| Crystal | Space group | System | observed | Method | Remark | net magnetic moment μ [μB/atom] |
|---|---|---|---|---|---|---|
| B2 MnNi | - | +1.2% biaxial strain in the (110) plane | - | GGA-PBEsol | not the ground state | 0.0 |
| B2 MnPd | Pm-3m | - | - | PW91 | - | 0.0 |
| TiPbPBr | - | atomically thin sheet, on the lattice of ZrPbPBr | - | GGA-PBEsol | - | 0.1 |
| Fe₂PtNi₅ | P4/mmm | +1% uniaxial strain along [001], other dimensions held | - | GGA-PBE | - | 1.2 |
| Mn2ZrTiO6 | R3 | +1.5% biaxial strain in the (0001) plane, other dimensions held | - | LAK | - | 0.0 |
| Ta₂CrC₃ | Immm | +2% biaxial strain in the (001) plane | - | LDA | - | 0.3 |
| h-LuFeO₃ | P6₃cm | -1.6% uniaxial strain along [0001] | unstrained LuFeO3 (orthoferrite, Pnma): saturation moment per atom = 0.0108 μB (in a saturating field, weak ferromagnetic moment of canted antiferromagnet) | GGA-PBE | - | 0.8 |
| NaAg₄CrO₄ | Pmmn | - | - | PBE+U | - | 0.3 |
| TiVO₄ | Cm | - | - | PBEsol+U | - | 0.2 |
| Mn₃Al | I4/mmm | +2% biaxial strain in the (001) plane, other dimensions held | - | optB86b-vdW | - | 0.3 |
| Ba₂NiMoSe₆ | Fm3̄m | - | - | WC | doubtful | 0.1 |
| V3ReS8 | Pmm2 | - | - | r²SCAN+D3(BJ) | - | 0.2 |
| LaMnGa₂ | P4/mmm | +1.2% biaxial strain in the (001) plane | - | r²SCAN | - | 0.9 |
| WVO4 | Cmmm | spins alternating (001) planes | - | r²SCAN | - | 0.0 |
| AuVO₂ | R3̄m | +2.25% uniaxial strain along [0001] | - | PBE+D3(BJ) | - | 0.3 |
| Co3Fe | Pm-3m | - | - | SCAN | - | 2.0 |